{"compound": "Sr2Ca6IrPd", "space_group": "Fm-3m, #225", "method": "r²SCAN", "bulk modulus [GPa]": 28}
{"compound": "Sr2TiRuO6", "space_group": "Fm-3m, #225", "method": "r²SCAN", "site moments (Ti) [μB]": -0.08, "site moments (Ru) [μB]": 1.12, "site moments (O) [μB]": 0.10}
{"compound": "Na2ThPuTe4", "space_group": "P2/m", "method": "r2SCAN+rVV10", "magnetisation [T]": 0.26, "spin polarisation at Fermi level [%]": 70}
{"compound": "orthorhombic CsFeO2", "method": "r2SCAN+U", "formation energy [eV per atom]": -1.8}